First-principles data

| Compound | System | Functional | Remark | Result |
|---|---|---|---|---|
| low-density amorphous InGaZnO<sub>4</sub> (4.75 g/cm³) | O atom (bonded to 1 In and 2 Zn; 2.59 Å from the defect) at interstitial H (charge +1; as a hydroxyl; nearest metals Zn at 2.4 Å, In at 2.5 Å, Zn at 2.6 Å, Ga at 3.3 Å and Ga at 3.7 Å) | r2SCAN meta-GGA | such values missed their lab check; a learned potential made the glass | ¹⁷O QCC (C_Q) 4.74 MHz; η<sub>Q</sub> 0.43 |
| non-crystalline In–Ga–Zn oxide with [In]:[Ga]:[Zn] = 2:1:3 | O atom (bonded to 1 In and 3 Zn; to 1 In, 1 Ga and 2 Zn without the defect; 1.92 Å from the defect) at an O vacancy holding two H (charge +2; as one H on metal and a hydroxyl; the missing O was bonded to 1 In and 3 Zn; nearest metals Zn at 1.7 Å, Zn at 2.2 Å, Zn at 2.2 Å, In at 2.5 Å and Zn at 3.0 Å) | HSE06 on r²SCAN geometries | such values missed their lab check; a learned potential made the glass | ¹⁷O QCC (C_Q) 1.65 MHz |
| non-crystalline In–Ga–Zn oxide with [In]:[Ga]:[Zn] = 10:1:1 | O atom (bonded to 3 In at 2.07 to 2.16 Å), defect-free, quenched sample 2 | HSE06 on r²SCAN geometries | such values missed their lab check; a learned potential made the glass | ¹⁷O QCC (C_Q) 5.60 MHz |
| non-crystalline In–Ga–Zn oxide with [In]:[Ga]:[Zn] = 1:2:1 | O atom (bonded to 1 In and 2 Ga; 2.96 Å from the defect) at an O vacancy (charge +2; the missing O was bonded to 1 In and 2 Ga; nearest metals In at 1.8 Å, Ga at 2.1 Å, Ga at 2.9 Å, Zn at 3.2 Å and Ga at 3.3 Å) | LAK on r²SCAN geometries | such values missed their lab check; a learned potential made the glass | ¹⁷O QCC (C_Q) 4.77 MHz |